DFT results

tantalum nitride (Ta$_2$N) [P-31m], La$_\text{Ta}$ defect by PBEsol on r2SCAN geometries (remark: not checked against measurements) => solution energy (against bulk La and bulk Ta) 2.99 eV
rhodium silicide (RhSi) [Pnma], vacancy-assisted gold migration, on Si's site, paired with a vacancy of Si, axes b < a < c, rich limits set by the pure elements or spontaneous vacancies, ignoring other compounds by PBEsol on r2SCAN geometries (remark: the same calculation in r2SCAN missed its lab check; diffusion in real samples may be far faster) => activation energy of diffusion with equilibrium vacancies (Rh-rich) 1.85 eV, activation energy of diffusion with equilibrium vacancies (Si-rich) 3.62 eV
In-Zn-O in the amorphous phase (In:Zn at. ratio 5:1), In atom (bonded to 6 O; 3.24 Å from the defect) at an O vacancy holding one H (charge +1; as H on metal; the missing O was bonded to 1 In and 2 Zn; nearest metals Zn at 1.8 Å, Zn at 1.9 Å, In at 2.0 Å, In at 3.2 Å and In at 3.7 Å) by HSE06 on r2SCAN geometries (remark: such values missed their lab check, which had only other elements; a learned potential made the glass) => quadrupole coupling C_Q of ¹¹⁵In -227 MHz
[Ag(C$_2$O$_4$)$_2$]³⁻(aq), roughly T-shaped, singlet, ligand bound by 3 carboxyl O; ligand, in any protonation state: oxalate by B3LYP-D4/C-PCM with no outer waters => highest harmonic wavenumber 1619 cm-1
cubic BN (F-43m) doped with Si on 1.56% of the B sites (1.3×10²¹ cm⁻³), periodic array of neutral dopants, at the undoped r2SCAN lattice, no spin-orbit coupling by LAK on r2SCAN geometries (remark: not checked against measurements) => shift of the valence band edge on doping (aligned at the host's cores) -0.047 eV, spectral weight kept by the valence band edge 99 %, share of the valence band edge on Si 0.2 %, shift of the conduction band edge on doping (aligned at the host's cores) -0.192 eV, spectral weight kept by the conduction band edge 98 %, share of the conduction band edge on Si 6.3 %
adsorbate-free Ru(0001), C atom (bonded to 3 H and O) of intact adsorbed Hf(MeCp)2Me(OMe), coverage 0.63 per nm² by r2SCAN ΔSCF on r2SCAN+rVV10 geometries (remark: its lab check passed, but had no case like this; partly dissociated, with a bond stretched by over 18%; at best metastable, as a reacted form is lower) => core-level C 1s binding energy (from the Fermi level, calibrated to one measured line) 286.02 eV
diffusion of the interstitial O in bulk tetragonal WSi2 by RPBE (remark: the same calculation in r2SCAN missed its lab check) => migration barrier 0.88 eV
α-cristobalite SiO2(101) with 4.9 single silanols per nm², band of the O-H stretch of OH bonded to La (2 modes per cell) at the reacting site before the step La-O-H* + Hf(NMe2)4 → La-O-Hf(NMe2)3* + HNMe2 (earlier: LaCp3 binds at O-H and loses Cp as CpH, then H2O replaces the grafted group's Cp with OH, releasing CpH (twice)), 1.6 nm² cell by rev-vdW-DF2 (remark: other bonds also changed, which the equation doesn't show) => mean length of the stretching bonds 0.968 Å